| crystal | space group | case | functional | remark | surface energy per unit area [J m-2] |
|---|---|---|---|---|---|
| ZnWN2 (0001) surface | P6_3mc, No. 186 | - | DFT (r2SCAN) | may be polar | 1.72 |
| ordered InSb0.25As0.75 (110) surface | Pmn2_1, No. 31 | - | r2SCAN+rVV10 | - | 0.58 |
| CoPtP (201) surface | Pnma, No. 62 | without spin polarization | DFT (r2SCAN) | - | 1.49 |
| CsAlGeO4 (100) surface | Pna2_1, No. 33 | - | DFT (r2SCAN) | - | 0.57 |
| spinel CuNi2S4 (310) surface | - | - | DFT (r2SCAN) | - | 0.72 |
| Sr5Sn2P6 (110) surface | Pbam, No. 55 | - | DFT (r2SCAN) | - | 0.75 |
| Sr12PdSn5O24 | P-1 | (001) surface | DFT (r2SCAN) | - | 0.79 |
| Ba2YCu3O7 (012) surface | Pmmm, No. 47 | - | DFT (r2SCAN) | - | 1.00 |
| Mg2HgSn3I12 (011) surface | P-1, No. 2 | - | DFT (r2SCAN) | - | 0.07 |
| Ti2Sb3S4 | P-1 | (001) surface | r2SCAN+D3 | - | 0.22 |
| AlB2-type YB2 | P6/mmm | (11-20) surface | r2SCAN+rVV10 | - | 2.32 |
| ZrP2 (111) surface | C2/m, No. 12 | - | DFT (r2SCAN) | - | 0.98 |
| Cu3VSe4 (211) surface | P-43m, No. 215 | - | DFT (r2SCAN) | may be polar | 0.65 |
| NaCrTiO4 (001) surface | P2_1/m, No. 11 | - | DFT (r2SCAN) | - | 0.61 |
| Cs2SnWN4 (010) surface | Imm2, No. 44 | - | r2SCAN+rVV10 | - | 0.25 |
| NaAgGa2O4 (101) surface | Pc, No. 7 | - | DFT (r2SCAN) | - | 1.11 |